| Compound | System | Theory | Remark | In 1s BE shift (initial state only) vs. mean In BE of the defect-free film [eV] | In 1s binding energy shift in the initial-state approximation, relative to the same atom without the defect [eV] |
|---|---|---|---|---|---|
| a-InGaZnO4 cooled at a rate of 3 × 10¹² K/s | In atom (bonded to 5 O; 3.90 Å from the defect) at an O vacancy holding one H (charge -1; as H on metal; the missing O was bonded to 2 In, 1 Ga and 1 Zn; nearest metals In at 1.3 Å, In at 2.1 Å, Ga at 2.3 Å, Zn at 2.7 Å and Ga at 3.4 Å) | r2SCAN meta-GGA | not checked against measurements; a learned potential made the glass; metals trap two of the electrons, and in HSE06 such forms are almost never as stable as charge +1; without the cell's charged background, about 0.2 eV higher per unit of positive charge; with the core hole its sign may differ | 0.12 | -0.04 |